DFT results

[DFT (LDA)] MnP-type zirconium monotelluride, (001) face, t_film = 3.5 Å: work function φ = 4.04 eV